Calculated properties

When rosiaite-type calcium metaantimonate is calculated with HSE06, the m_e* is 0.40 m_e.
When an isolated sheet of At3La in Cmcm, #63 (2L) is calculated with r²SCAN+D3(BJ) (remark: doubtful), the m_e* is 1.26 m_e.